DFT results

- SiC (space group F-43m), in compression along [111], other stresses relaxed: r2SCAN length of the most stretched Si–C bond at 10% compressive strain 1.865 Å, length of the most stretched Si–C bond at 12% compressive strain 1.863 Å, length of the most stretched Si–C bond at 14% compressive strain 1.863 Å, length of the most stretched Si–C bond at 16% compressive strain 1.863 Å, length of the most stretched Si–C bond at 18% compressive strain 1.865 Å, length of the most stretched Si–C bond at 20% compressive strain 1.869 Å